Calculated properties

PET-OMAD-S (machine-learned potential) run on AlGeSiO6 [P2] finished: average volume per atom = 16.0 Å^3/atom
DFT (PBE) run on GeSb2Te4, sheet finished: calculated smallest direct gap = 0.547 eV
r2SCAN meta-GGA run on W3MoS6Se2 [P3m1] finished: calculated energy gap = 0.77 eV
PBE0@PBE run on orthorhombic SrF2, shear strain of +3.6% between the [001] and [010] directions finished: calculated smallest direct gap = 9.884 eV